DFT results

GaN, point defect V(N), charge +2, spin 1/2, about C3v symmetry, nucleus: Ga with 4 N at 1.94 to 1.95 Å, 3.25 Å from the atom with the most spin
functional: hybrid DFT (HSE06)
remark: this charge is never the stable one
⁶⁹Ga quadrupole coupling constant: -4.86 MHz
EFG asymmetry parameter η: 0.00
spin density integrated over the atom's Voronoi cell: 0.003 electrons
s contribution to the site's PAW-sphere spin magnetisation: 0.001 electrons
p contribution to the site's PAW-sphere spin magnetisation: -0.001 electrons